Computed values

α-cristobalite SiO2(101) with 4.9 single silanols per nm², band of the C-C stretch of CH3 bonded to C (mixed with the rock of CH3 bonded to C; 2 modes per cell) at the reacting site after the step O-H* + Mo(NtBu)2(NMe2)2 → O-Mo(NtBu)2(NMe2)* + HNMe2, 1.6 nm² cell | r2SCAN+rVV10 (remark: such values missed their lab check in r2SCAN+rVV10; the product may have lower forms) | position of the band's lowest-lying mode in the harmonic approximation 812 cm-1 | position of the band's highest-lying mode in the harmonic approximation 816 cm-1
amorphous HfO₂ surface at a coverage of 6.7 OH per nm², C atom (bonded to H, 2 C and Hf; one of 5 alike) of intact adsorbed HfCp(NMe2)3, at a coverage of 0.84/nm² | HSE06 ΔSCF on r2SCAN+rVV10 geometries (remark: not checked against measurements; one small patch, and a learned potential made the glass; at best metastable, as a reacted form is lower; a bond of the surface opens) | BE(C 1s) − BE(C 1s of C bonded to H, 2 C and Hf in gaseous HfCp(NMe2)3) -0.66 eV
amorphous In-Ga-Zn-O (In:Ga:Zn = 2:3:1), Zn atom (bonded to 5 O; 2.77 Å from the defect) at interstitial H (charge +1; as a hydroxyl; nearest metals Ga at 2.4 Å, Zn at 2.8 Å, In at 2.8 Å, In at 3.4 Å and In at 3.5 Å) | DFT (r2SCAN) (remark: such values missed their lab check; a learned potential made the glass) | ⁶⁷Zn quadrupole coupling C_Q (eQV_zz/h) -33.2 MHz | electric field gradient asymmetry parameter 0.71
adsorbed N(CH₃)₃ on Rh(111) with preadsorbed AlF at 11.9 per nm², 1.01 nm² surface supercell | r2SCAN+rVV10//rev-vdW-DF2 (remark: the same calculation in rev-vdW-DF2 missed its lab check on clean surfaces; the search may have missed a lower arrangement of the layer; the slab's lower magnetic state isn't used) | adsorption energy ΔE_ads (exothermic negative) -0.40 eV
Cl in place of Si at the MoSi₂(110) (tetragonal) / TiN(111) (N-terminated) coincidence interface, on the highest-compression Si site, 1 solute per 0.71 nm², 4:9 surface-cell ratio, 0.1° in-plane rotation, TiN under 0.9% and 0.6% strain | DFT (r2SCAN) (remark: not checked against measurements; an idealized interface, with no sites tried inside the TiN; the solute relaxes over 1 Å off that site) | solute segregation energy, referenced to a substitutional site in bulk MoSi₂ (negative values favour segregation) -2.29 eV
V_O in a-In-Zn-O (In:Zn = 5:1), structure 5, 174 atoms per cell | HSE06 (relaxed in HSE06) + transition-state theory with r2SCAN prefactors (remark: a learned potential made the glass; not checked against measurements; corrected for the glass's own relaxation) | E_a from an Arrhenius fit of the defect diffusivity over 100–400 °C, charge state +2 0.96 eV | log10 of the diffusion pre-exponential factor D_0 in cm²/s, charge state +2, 100 to 400 °C -2.1
a-Al₂O₃ with a surface OH coverage of 7.2 per nm², reaction O-H* + MoCp2H2 → O-MoH2(C5H5)* + CpH (MoCp2H2 = bis(cyclopentadienyl)dihydridomolybdenum) at a full inhibitor layer of acetic acid (bound by AcOH + OH* → C2H3O2* + H2O; 5.4 per nm²), 1.11 nm² surface unit cell | rev-vdW-DF2//r2SCAN+rVV10 (remark: not checked against measurements; one patch of a glass that a learned potential made; the reference layer relaxed to a lower form; the slab has a lower form) | transition-state energy referenced to the reactants at infinite separation 3.67 eV | reaction barrier from the adsorbed state 4.21 eV | ΔE‡ shift of the TS level by the inhibitor (inhibited − uninhibited, best site on each) 3.03 eV | ΔE_rxn (separated reactants → adsorbed products) 2.33 eV | ΔE, separated reactants → separated products 2.97 eV
CaMgSi₂O₆ in non-crystalline form, reaction Ca-O + H2O → Ca-OH + H-O of one molecule with one Ca-O bond, lowest-lying among such bonds considered | r2SCAN on r2SCAN+rVV10 geometries (remark: the same calculation in r2SCAN+rVV10 missed its lab check on reaction energies; a learned potential made the glass; the search is unsure in glasses with a metal) | energy change on reaction, starting from the free gas and the gas-free glass (negative when favoured) -0.99 eV
an isolated pair of neutral N and V atoms, lowest electronic state found, positive if the V end is positive | scalar-relativistic r2SCAN | permanent dipole moment (PDM) at R = 0.8 Å -3.11 D | permanent dipole moment (PDM) at R = 0.9 Å -2.53 D | permanent dipole moment (PDM) at R = 1 Å -1.64 D | permanent dipole moment (PDM) at R = 1.1 Å -0.57 D | permanent dipole moment (PDM) at R = 1.2 Å 0.51 D | permanent dipole moment (PDM) at R = 1.3 Å 1.48 D
gas-phase DEA reaction HONO + e⁻ → N(OH)⁻ + O, parent molecule: nitrous acid | PBE0-D3(BJ)//ωB97X-D3(BJ) (remark: not checked against measurements) | 0 K thermochemical threshold energy 5.66 eV
elementary step cyclo[CH(SiCl₃)CHCHCHCH]_ads → Cp_ads + SiCl₃_ads at the silicon-terminated Mo₃Si(110) surface | RPBE//rev-vdW-DF2 (remark: not checked against measurements) | Δ_rE for separately adsorbed species -0.92 eV
V_O in a-Ga-Zn-O (Ga:Zn = 2:1), E_F at the CBM, referenced to ½O₂ | hybrid DFT (HSE06) (remark: a learned potential made the glass; not checked against measurements) | site-to-site standard deviation of the formation energy in charge state +2 0.70 eV | site-to-site standard deviation of the formation energy in charge state 0 0.33 eV
bare Cu(111) slab, reaction HfCp2Cl2 → Hf(C5H5)2Cl* + Cl* (HfCp2Cl2 = dichlorobis(cyclopentadienyl)hafnium), 0.88 nm² surface unit cell | rev-vdW-DF2//r2SCAN+rVV10 (remark: r2SCAN+rVV10 missed its lab check on barriers) | reaction barrier from the adsorbed state 0.53 eV | transition-state energy referenced to the reactants at infinite separation -0.22 eV
the reaction SiH2Cl* → SiHCl* + H* on Si-terminated CoSi2(111) | harmonic transition-state theory on optB88-vdW//rev-vdW-DF2 (remark: the same calculation in rev-vdW-DF2 missed its lab check on barriers) | log10 of the rate constant of the forward reaction in s⁻¹ at 200 °C 10.3 | log10 of the rate constant of the forward reaction in s⁻¹ at 300 °C 10.7 | log10 of the rate constant of the forward reaction in s⁻¹ at 400 °C 11.0 | log10 of the reverse rate constant in s⁻¹ at 300 °C, per site at unit coverages 8.6
amorphous InGaZnO4 of low density (5.24 g/cm³), In atom (bonded to 5 O; 3.87 Å from the defect) at interstitial H (charge +1; as a hydroxyl; nearest metals In at 2.6 Å, Zn at 2.7 Å, Zn at 2.7 Å, Zn at 2.7 Å and Ga at 3.3 Å) | DFT (r2SCAN) (remark: not checked against measurements; a learned potential made the glass; without the cell's charged background, about 0.2 eV higher per unit of positive charge; with the core hole its sign may differ) | In 1s binding energy shift without final-state effects, relative to the In average in the defect-free film 0.31 eV | ΔE_B(In 1s, initial state) with respect to the same site in the defect-free cell 0.09 eV
SiBr₃N(CH₃)₂* → SiBr₂N(CH₃)₂* + Br* on the Si-terminated tetragonal WSi₂(112) surface | r2SCAN+rVV10//rev-vdW-DF2 (remark: not checked against measurements) | Δ_rE for separately adsorbed species -1.77 eV
lone strontium adatom on suspended monolayer 1H-TaS₂ with a tantalum monovacancy, adsorption configuration, supercell of 47 atoms excluding the adatom | rev-vdW-DF2 | work function on the side with the atom 4.41 eV
SnF₄(001) surface, ligand transfer F* + Si(CH3)4 → CH3* + SiF(CH3)3, which hands CH3 to a top Sn atom (originally bonded to 6 F), surface unit cell of 1.65 nm² | r2SCAN+rVV10 (remark: not checked against measurements) | adsorption energy before reaction (negative if bound) -0.32 eV | E_rxn, isolated reactants to isolated products -1.53 eV
amorphous In-Ga-Zn-O (In:Ga:Zn = 1:2:1), O atom (neighbours Ga at 2.00 Å (which has 5 O), Zn at 2.10 Å (5 O), In at 2.11 Å (5 O), In at 2.12 Å (5 O)), defect-free, melt-quenched sample 2, broadened by 1 eV, energy scale aligned to the experimental peak of ZnO | LAK with a full core hole on r2SCAN geometries (remark: such values missed their lab check; a learned potential made the glass) | O K-edge absorption onset at a cross section of 0.25 Mb 531.65 eV | spectral centroid E_c of the oxygen K-edge absorption in the range 528 to 548 eV 538.82 eV | photon energy of the 1st of 4 absorption maxima at the oxygen K edge 534.9 eV | energy of the 2nd of 4 peaks in the O K-edge XANES 537.0 eV | E_peak (O K-edge absorption, peak 3 of 4) 540.5 eV | energy of the 4th of 4 peaks in the oxygen K-edge X-ray absorption spectrum 544.4 eV
the reactant complex of the gas-phase ligand exchange WO2Cl2 + Zn(C2H5)2 → WO2(C2H5)Cl + Zn(C2H5)Cl, singlet | PW6B95-D3(BJ)//ωB97X-D3(BJ) (remark: not checked against measurements) | 298 K enthalpy referenced to the isolated reactants -25.5 kJ mol⁻¹
monoclinic (P21/c) ZrO2 with Sc on 6.25% of the cation sites and compensating vacancies on 1.56% of the O sites, clamped to the polar phase's (111) plane at +1% biaxial strain, in its own lowest orientation, one quasi-random Zr30Sc2O63 cell | DFT-LDA (remark: not checked against measurements) | shortest lattice parameter of the pseudocubic cell 4.907 Å | length of the middle pseudocubic axis 5.041 Å | max(a_pc, b_pc, c_pc) 5.272 Å
vacancy-compensated Hf-doped zinc-blende Al₀.₆₇Sc₀.₃₃N (Hf on 6.25% and vacancies on 2.08% of cation sites), no applied stress, one SQS realization with cell contents Al₂₈Sc₁₆Hf₃N₄₈ | r2SCAN+rVV10 | effective coordination of Al atoms 4.0 | mean bond length around Al 1.913 Å | effective coordination of Sc atoms 4.0 | mean bond length around Sc 2.075 Å | effective coordination of Hf atoms 3.9 | mean bond length around Hf 2.031 Å
SiO2 on Si(110) (model 2), Si dangling bond (backed by three Si, a centre of the Pb family) near the interface, 2.2 Å into the Si from interface 2 | hybrid DFT (HSE06) (remark: one site in one model; this method failed its lab check) | E − E_v of Si for the vertical +1 → 0 transition 0.59 eV | relaxation energy after the vertical transition from charge +1 to 0 0.36 eV | E − E_v of Si for the vertical 0 → +1 transition -0.14 eV | relaxation energy after the vertical transition from charge 0 to +1 0.36 eV | mass-weighted displacement ΔQ between charge states +1 and 0 3.1 amu^½ Å
scandium trialuminide [Pm3̄m, cubic], Ir diffusion by exchange with a vacancy, on the Al sublattice, in a pair with one Al vacancy | DFT (r2SCAN) (remark: not checked against measurements) | vacancy–solute binding energy, positive for attraction -0.08 eV
F-43m InP host with carbon incorporated at 3.7% of the phosphorus lattice positions (7.3×10²⁰ cm⁻³), regular array of uncharged dopant atoms, r2SCAN+rVV10-optimized cell of the undoped host, spin-orbit effects omitted | DFT (r2SCAN) (remark: not checked against measurements) | computed host E_g without dopants 1.083 eV
O_i in a supercell of amorphous Ta₂O₅ between TiN(001) electrode slabs, at interface 1, 1.9 Å away from the last atomic plane of the electrode, 8.6×10¹³ cm⁻² | hybrid DFT (HSE06) (remark: one site in one model; the defect moves or rebonds away from this site) | Bader electron transfer from the defect to the electrode -0.74 | Bader charge on O -1.27 e
unsupported (1̄11) nanosheet comprising 6 cationic layers of m-ZrO₂ (P21/c), Zr-site Y doping in the outermost metal layer, 2 Y and 1 vacant O site per 44 Å² of film, uncapped | r2SCAN on r2SCAN+rVV10 geometries (remark: not checked against measurements) | solution energy E_sol with respect to C-type Y₂O₃ and monoclinic ZrO₂ -0.271 eV per Y | change in E_vac(dopant side) − E_vac(far side) due to doping -1.05 eV
aqueous reaction [BF4]⁻ + H2O → HF + [BF3(OH)]⁻, purely implicit solvation in pure water, undissociated molecules at 1 M | DLPNO-CCSD(T)/CBS//B3LYP-D4 plus ωB97M-V/SMD solvation (remark: ωB97M-V favors borates' fluorination far too much, to judge by measurements; the continuum hydrates HF too weakly) | reaction free energy at 25 °C 50.0 kJ mol⁻¹
bare TiN(100), reaction [C2H5O]* + Mo(NtBu)2(NMe2)2 → NMe2* + [C2H5O]Mo(NtBu)2(NMe2) (Mo(NtBu)2(NMe2)2 = bis(tert-butylimido)bis(dimethylamido)molybdenum) at a full inhibitor layer of ethanol (bound by EtOH → C2H5O* + ½ H2; 6.7 per nm²), less one molecule per cell,, 1.78 nm² cell, gas at 10 Pa | transition-state theory on r2SCAN+rVV10 (remark: not checked against measurements; from a constrained structure, not a true saddle; with estimated vibrations) | log10(net TOF / s⁻¹) at 150 °C, without competing reactions -29.8 | log10(net TOF / s⁻¹) at 250 °C, without competing reactions -25.5 | log10(net TOF / s⁻¹) at 350 °C, without competing reactions -22.6
zinc blende GeSi [F4̄3m, cubic], Si vacancy, modeled as ordered, charge state q = +2 | DFT (r2SCAN) (remark: a lower structure may have been missed; this charge state may not be the stable one) | distance from the vacancy site to its 4 nearest Ge neighbors 2.39 Å
diamond cubic elemental silicon, complex formed by an interstitial N atom and an interstitial O atom, charge +1, Cs symmetry, local vibrational mode: the 3rd highest of 6 | DFT (r2SCAN) | harmonic ¹⁴N → ¹⁵N isotope shift for the defect N atom -1.4 cm-1 | ν_harm(¹⁸O) − ν_harm(¹⁶O) for isotopic substitution of the defect O -32.5 cm-1 | harmonic frequency shift on substituting ³⁰Si for ²⁸Si at a neighboring site 1.74 Å from the defect N atom -2.4 cm-1
dissociation of gas-phase NCl₂Br on electron capture into neutral Br and a loose fragment complex of overall formula NCl₂⁻ | PBE0-D3(BJ)//ωB97X-D3(BJ) (remark: not checked against measurements) | 0 K thermochemical threshold energy -1.10 eV